| formula | method | band-gap shift per unit pressure [meV/GPa] | theoretical hydrostatic deformation potential of the gap (dE_g/dlnV) [eV] | theoretical direct band gap deformation potential ∂E$_g$,dir/∂ln V [eV] | incompressibility K [GPa] | experiment |
|---|---|---|---|---|---|---|
| spinel Hf$_3$N$_4$ | r2SCAN | -7.7 | 1.78 | 1.60 | 230 | Hf3N4 (cubic (c-Hf3N4), I-43d): bulk modulus 227 GPa |